First-principles data

Compound	Case	Theory	Remark	Result
anatase (titania)	Fe<sub>Ti</sub> defect, M<sub>tot</sub> = 4 μ_B at q = +2, M<sub>tot</sub> = 3 μ_B at q = +1	HSE06	the same atoms are lower as another defect; the spin is unsure; such energies were too low in their lab check	vertical emission energy if radiative (electron capture at charge +2) 1.73 eV
reaction iPr-amd* → CH3CH(CH3)NCCH3* + CH3CH(CH3)N* on Al-terminated Ni2Al3(10-11)	iPr-amd: N,N'-diisopropylacetamidinate	RPBE//rev-vdW-DF2	not checked against measurements	reaction energy (each species adsorbed separately) -0.47 eV